Simulation summary

derived from G0W0 with the Wannier-Mott model (from r2SCAN) predicts that LiZn2InSe4 in I-42m has a theoretical mismatch between the optical gap and 2.5 eV of 0.31 eV.